harmonic transition-state theory on optB88-vdW//rev-vdW-DF2 predicts that the decomposition of surface-bound CCH2CHCCCHCHC to surface-bound CCHCHCCCHCHC and hydrogen adatom on Ir(100) (remark: the same calculation in rev-vdW-DF2 missed its lab check on barriers) has a log10(k_f/s⁻¹) at 200 °C of 5.3, a log10(k_f/s⁻¹) at 300 °C of 6.7, a log10(k_f/s⁻¹) at 400 °C of 7.7 and a log10 of the reverse rate coefficient in s⁻¹ per surface site at 300 °C, for unit coverages of the reacting species of 4.4.
harmonic transition-state theory on r2SCAN+rVV10//rev-vdW-DF2 gives scission of surface-bound CH3N(CH)CH into surface-bound CH3NCH and CH on Pt(111) (remark: the same calculation in rev-vdW-DF2 missed its lab check on barriers) a log10(k_f/s⁻¹) at 200 °C of 2.5, a log10(k_f/s⁻¹) at 300 °C of 4.5, a log10(k_f/s⁻¹) at 400 °C of 6.0 and a log10 of the reverse rate coefficient in s⁻¹ per surface site at 300 °C, for unit coverages of the reacting species of -1.6.
harmonic transition-state theory on RPBE//rev-vdW-DF2 predicts that AlH2I* → AlH2* + I* over the clean Al-terminated D023-ZrAl3(110) surface has a log10(k_f/s⁻¹) at 200 °C of 10.9, a log10(k_f/s⁻¹) at 300 °C of 11.3, a log10(k_f/s⁻¹) at 400 °C of 11.5, a log10 of the reverse rate coefficient in s⁻¹ per surface site at 300 °C, for unit coverages of the reacting species of 11.0 and a log10 of the reactive sticking coefficient at 300 °C of 0.0.
harmonic transition-state theory on RPBE//rev-vdW-DF2 gives the loss of H from Rh(acac)(CO)2* to give Rh(CH3C(O)CHC(CH2)O)(CO)2* and H* on Rh(111) precovered by CO at 7.6 per nm² (1.57 nm² cell, acac: acetylacetonate) (remark: the barrier may be far too high, as the path may not begin at the reactant's lowest pose; may be too fast, as any rise to the separated fragments isn't counted; the reactant is unbound in this method, so this means little) a log10(k_f/s⁻¹) at 200 °C of -13.3, a log10(k_f/s⁻¹) at 300 °C of -9.0 and a log10(k_f/s⁻¹) at 400 °C of -6.0.
harmonic transition-state theory on r2SCAN+rVV10//rev-vdW-DF2 predicts that the reaction NiCp(NO)* → Ni(NO)* + (Cp)* on Al/Ni-terminated NiAl(110) precovered with 6.4 CH3 per nm² (0.94 nm² of surface per periodic cell) (remark: the same calculation in rev-vdW-DF2 missed its lab check on clean surfaces' barriers; a lower path may have been missed; only an estimate, as no saddle converged; may be too fast, as any rise to the separated fragments isn't counted) has a log10(k_f/s⁻¹) at 200 °C of -12.9, a log10(k_f/s⁻¹) at 300 °C of -8.0, a log10(k_f/s⁻¹) at 400 °C of -4.5 and a log10 of the probability of reaction per impinging gas molecule at 300 °C, provided the layer does not block it of -9.5.
harmonic transition-state theory on RPBE//rev-vdW-DF2 predicts that the reaction Ru(dmbd)(CO)3* → Ru(dmbd)(CO)2* + CO* on Ru(0001) precovered with 10.1 H per nm² (1.59 nm² cell, dmbd: 2,3-dimethylbutadiene) (remark: a ligand is bound by another atom than usual; the search may have missed a lower arrangement of the layer; may be too fast, as any rise to the separated fragments isn't counted) has a log10(k_f/s⁻¹) at 200 °C of 13.0, a log10(k_f/s⁻¹) at 300 °C of 13.1 and a log10(k_f/s⁻¹) at 400 °C of 13.1.
harmonic transition-state theory on r2SCAN+rVV10//rev-vdW-DF2 predicts that SiCl4* dissociation to SiCl3* + Cl* on the (110) face of Si-terminated Mo3Si carrying 3.0 CO per nm² (1.35 nm² of surface per periodic cell) (remark: the same calculation in rev-vdW-DF2 missed its lab check on clean surfaces' barriers; DFT didn't follow the whole path; may be too fast, as any rise to the separated fragments isn't counted) has a log10(k_f/s⁻¹) at 200 °C of 7.4, a log10(k_f/s⁻¹) at 300 °C of 8.2 and a log10(k_f/s⁻¹) at 400 °C of 8.8.
harmonic transition-state theory on rev-vdW-DF2 predicts that BH3(ad) → BH2(ad) + H(ad) on Cp/Mo(110) (Cp precoverage 2.3 × 10¹⁴ cm⁻²) (1.75 nm² of surface per periodic cell) (remark: this method missed its lab check on clean surfaces' barriers; the barrier may be too high, as the path starts above the reactants' lowest state) has a log10(k_f/s⁻¹) at 200 °C of 8.5, a log10(k_f/s⁻¹) at 300 °C of 9.4, a log10(k_f/s⁻¹) at 400 °C of 10.0 and a log10 of the reverse rate coefficient in s⁻¹ per surface site at 300 °C, for unit coverages of the reacting species of 7.6.
harmonic transition-state theory on RPBE//rev-vdW-DF2 predicts that the decomposition of surface-bound Al(CH3)3Cl to surface-bound Al(CH3)3 and chlorine adatom on Ni(111) (remark: a bond is so stretched that an adsorbate may be little more than its pieces; further bonds break past the saddle) has a log10(k_f/s⁻¹) at 200 °C of 9.7, a log10(k_f/s⁻¹) at 300 °C of 10.3 and a log10(k_f/s⁻¹) at 400 °C of 10.6.
harmonic transition-state theory on RPBE//rev-vdW-DF2 gives the decomposition SiFN(CH3)2* → N(CH3)2* + SiF* on Si/Ti-terminated C54-structured TiSi2(131) (axes a < b < c) a log10(k_f/s⁻¹) at 200 °C of 10.1, a log10(k_f/s⁻¹) at 300 °C of 10.7, a log10(k_f/s⁻¹) at 400 °C of 11.1 and a log10 of the reverse rate coefficient in s⁻¹ per surface site at 300 °C, for unit coverages of the reacting species of 10.0.
harmonic transition-state theory on rev-vdW-DF2 predicts that the reaction Al(CH3CH(CH2)CH3)2(dmap)* → Al(CH3CH(CH2)CH3)(dmap)* + CH3CH(CH2)CH3* on Al-terminated Ni2Al3(10-11) (dmap: 1-dimethylamino-2-propoxide) (remark: this method missed its lab check on barriers) has a log10(k_f/s⁻¹) at 200 °C of 7.9, a log10(k_f/s⁻¹) at 300 °C of 8.7, a log10(k_f/s⁻¹) at 400 °C of 9.3, a log10 of the reverse rate coefficient in s⁻¹ per surface site at 300 °C, for unit coverages of the reacting species of 1.0 and a log10 of the reactive sticking coefficient at 300 °C of 0.0.
harmonic transition-state theory on rev-vdW-DF2 predicts that SiH3Br* dissociation to SiH2Br* and H* on Mo/Si-terminated t-MoSi2(110) (remark: this method missed its lab check on barriers; it probably has a faster way to split; the saddle is mainly another motion than the bond's breaking; further bonds break past the saddle) has a log10(k_f/s⁻¹) at 200 °C of 8.5, a log10(k_f/s⁻¹) at 300 °C of 9.3, a log10(k_f/s⁻¹) at 400 °C of 9.9, a log10 of the reverse rate coefficient in s⁻¹ per surface site at 300 °C, for unit coverages of the reacting species of 9.1 and a log10 of the reactive sticking coefficient at 300 °C of 0.0.
harmonic transition-state theory on rev-vdW-DF2 predicts that AlClI* → AlCl* + I* on Al/Cu-terminated θ-CuAl2(101) (remark: this method missed its lab check on barriers) has a log10(k_f/s⁻¹) at 200 °C of 9.8, a log10(k_f/s⁻¹) at 300 °C of 10.3, a log10(k_f/s⁻¹) at 400 °C of 10.6 and a log10 of the reverse rate coefficient in s⁻¹ per surface site at 300 °C, for unit coverages of the reacting species of 8.4.
harmonic transition-state theory on optB88-vdW//rev-vdW-DF2 gives the reaction HfCpCl3* → Hf(cyclo[CCHCHCHCH])Cl3* + H* on Hf/N-terminated HfN(100) (remark: the same calculation in rev-vdW-DF2 missed its lab check on barriers) a log10(k_f/s⁻¹) at 200 °C of 3.4, a log10(k_f/s⁻¹) at 300 °C of 5.0, a log10(k_f/s⁻¹) at 400 °C of 6.1, a log10 of the reverse rate coefficient in s⁻¹ per surface site at 300 °C, for unit coverages of the reacting species of -4.2 and a log10 of the reactive sticking coefficient at 300 °C of 0.0.
harmonic transition-state theory on RPBE//rev-vdW-DF2 predicts that SiH3CH3* dissociation into CH3* + SiH3* on the silicon-terminated (210) surface of HfSi (b < c < a setting) has a log10(k_f/s⁻¹) at 200 °C of -0.9, a log10(k_f/s⁻¹) at 300 °C of 1.5, a log10(k_f/s⁻¹) at 400 °C of 3.1, a log10 of the reverse rate coefficient in s⁻¹ per surface site at 300 °C, for unit coverages of the reacting species of 8.5 and a log10 of the reactive sticking coefficient at 300 °C of -11.3.
harmonic transition-state theory on r2SCAN+rVV10//rev-vdW-DF2 gives the reaction WH2Cp2* + O* → WH2(cyclo[CCHCHCHCH])(Cp)* + OH* on W(110) (remark: the same calculation in rev-vdW-DF2 missed its lab check on barriers; an adsorbate's ring lies on the surface, and has nearly left its metal) a log10 of the forward reaction rate per site in s⁻¹ at unit coverages and 200 °C of -3.1, a log10 of the forward reaction rate per site in s⁻¹ at unit coverages and 300 °C of -0.3, a log10 of the forward reaction rate per site in s⁻¹ at unit coverages and 400 °C of 1.7 and a log10 of the reverse rate coefficient in s⁻¹ per surface site at 300 °C, for unit coverages of the reacting species of 4.0.